Calculated properties

Calculations on Co₂CuAgAl₄ (No. 21) with PBEsol yield a cell volume per atom of 12.9 Å^3/atom.

Calculations on α-NbPd₃ with HLE17 yield a density of states N(E) averaged over approximately EF ± 0.4 eV of 0.628 states/eV per atom.

With PBEsol, we obtain for a (0001) slab of Zr₃In (about 10 Å thick, with tin in place of the outermost indium) an average nearest-neighbour interatomic distance of 3.039 Å, a vertical distance between the top and bottom atoms of 8.087 Å and a shortest interatomic distance between a substituted site and the remainder of the film of 3.129 Å.

Calculations on the (100) surface of Nb6VPt (I4/mmm) (9.1 Å film) with r2SCAN yield a work function Φ of 4.41 eV.

With PBEsol+DMFT, we obtain for KRhSe₂ (No. 160) a largest local d moment surviving at long times in the paramagnet of 0.046 μ_B and a largest instantaneous d-shell moment m_inst of 1.164 μ_B.

Calculations on As substituting for Si in HfMnSi (Pnma) (25% As) with PBEsol yield an a-axis lattice constant of 6.464 Å, a lattice parameter b of 3.635 Å, a lattice parameter c of 7.526 Å, a mean dopant–neighbour distance over the 9 closest atoms of 2.598 Å and a ΔV/V (per-atom volumes) of 0.924 %.

Calculations on the Ta_{Zr} defect in zirconium monotelluride (No. 187) (1/18 substitution) with r2SCAN yield an a-axis lattice constant of 3.800 Å, a lattice parameter c of 3.853 Å, a mean dopant–neighbour distance over the 6 closest atoms of 2.877 Å and a ΔV/V (per-atom volumes) of -0.708 %.

Calculations on Pt₇Au₂(0001) (No. 162) (6.9 Å thick) with PBEsol yield a work function Φ of 5.91 eV.

Calculations on a freestanding sheet of chromium triiodide with HSE06 yield a valence band maximum below the vacuum level of 6.45 eV.

Calculations on GaSeF (No. 58) with r2SCAN+D3(BJ) yield a cell volume per atom of 19.1 Å^3/atom.

With SevenNet-0+D3(BJ) (machine-learned potential), we obtain for LaLu3O4Bi4S8 (I4mm) a cell volume per atom of 21.0 Å^3/atom.

With PBEsol, we obtain for NiCu(001) (No. 12) (11.5 Å thick) a net spin moment of 0.07 μB per atom.

With GFN1-xTB (tight binding), we obtain for In₂B₅N₇ (No. 8) a computed ε(lowest unoccupied) − ε(highest occupied) of 0.000 eV.

With r2SCAN, we obtain for titanium monosilicide(010) (No. 63) (9.3 Å thick) a computed VBM–CBM gap of 0.00 eV. In experiments on bulk TiSi (Pnma), the band gap is 0 eV (metallic, no gap).

Calculations on Sn3SiGe2N8 (Cm) with HSE06 yield a bulk modulus B of 226 GPa.

With r2SCAN+D4, we obtain for a freestanding sheet of AgSCO₃F₃ (No. 148) (2-layer-thick film) a computed lowest direct bandgap of 3.897 eV.